Computed values

Task: estimate the r²SCAN result for chalcopyrite copper aluminum ditelluride (-2.4% biaxial strain in the (001) plane, other dimensions held).
Answer: lowest optical phonon at the zone centre (negative if imaginary) 57.61 cm⁻¹

Task: estimate the GGA-PBEsol result for GdGa$_3$O$_6$ (R3, no. 146).
Answer: largest spin moment on one atom 6.832 μB

Q: What does GGA-PBEsol give for LaYMo2B2N2 (P4mm)?
A: The formation energy is -0.92 eV per atom.

Task: estimate the r2SCAN+D3(BJ) result for Zn$_2$Cl$_3$Br (Pmm2, no. 25) (remark: without LO-TO splitting).
Answer: highest zone-center phonon frequency 303 cm⁻¹

Task: estimate the GGA-PBEsol result for Ba$_2$CN$_2$Br$_2$ (C2/m, no. 12) (-1.5% biaxial strain in the (001) plane, other dimensions held).
Answer: energy relative to the unstrained cell 3.515 meV/atom and mean in-plane stress, positive in tension -1.507 GPa

Task: estimate the PET-OMat-S (machine-learned potential) result for Mg$_2$Cu$_3$S$_4$Te (R3m, no. 160) (-3% uniaxial strain along [0001]).
Answer: volume 21.0 Å³ per atom

Q: What does r²SCAN give for TaWS$_3$Te (P3m1, no. 156) (+3% uniaxial strain along [1-100], other dimensions held)?
A: The density of states within about 0.2 eV of the Fermi level is 0.432 states/eV per atom.

Task: estimate the r2SCAN+rVV10 result for CaCoF6 (R-3m) (on the lattice of BaCoF6).
Answer: net magnetic moment 0.62 μB per atom

Q: What does AM05 give for ZrTiBSe (R3m, no. 160)?
A: The volume is 15.4 Å³ per atom.

Q: What does GGA-PBEsol give for Co$_2$NbSi$_2$ (I4/mmm, no. 139) (on the lattice of Co2HfSi2)?
A: The lowest optical phonon at the zone centre (negative if imaginary) is 121.8 cm⁻¹.

Q: What does PBEsol on HSE06 bands with spin–orbit coupling give for Sc3AlN4 (R-3m) (-1% biaxial strain in the (0001) plane)?
A: The electron mobility at 300 K (mean over directions) is 778.3 cm²/(V s), the electron mobility at 300 K (in the strained plane, on average) is 812.0 cm²/(V s), the electron mobility at 300 K (normal to the strained plane) is 710.7 cm²/(V s), the hole mobility at 300 K (mean over directions) is 416.8 cm²/(V s), the hole mobility at 300 K (in the strained plane, on average) is 315.8 cm²/(V s) and the hole mobility at 300 K (normal to the strained plane) is 618.7 cm²/(V s).

Task: estimate the DSH result for CsRb$_2$KS$_2$ (P-4m2, no. 115).
Answer: calculated smallest direct gap 4.437 eV

Q: What does r²SCAN give for ScIn$_3$Bi$_2$O$_4$ (Amm2, no. 38)?
A: The density is 7.679 g/cm³, the mean distance to the nearest neighbour is 2.367 Å, the lattice constant a is 5.302 Å, the lattice constant b is 5.308 Å, the lattice constant c is 13.39 Å and the mean distance from Sc to its 4 nearest neighbours is 2.044 Å.

Task: estimate the r²SCAN result for KTlSeS (Ima2, no. 46).
Answer: static dielectric constant 11.4

Q: What does HSEsol+SOC give for MgZnTe2 (I-42d) (-1% biaxial strain in the (110) plane)?
A: The calculated band gap is 2.44 eV.

Task: estimate the GFN1-xTB (tight binding) result for Sn$_3$Ge$_2$ (Imm2, no. 44).
Answer: lowest optical phonon at the zone centre (negative if imaginary) 18.03 cm⁻¹